DFT results

crystal  space group  theory  result
Sr$_3$FeTiO$_7$  I4mm  r2SCAN+U  bulk modulus 146 GPa
Pu2Ni17  P63/mmc  r2SCAN  magnetisation 0.057 T; spin polarisation at Fermi level 75 %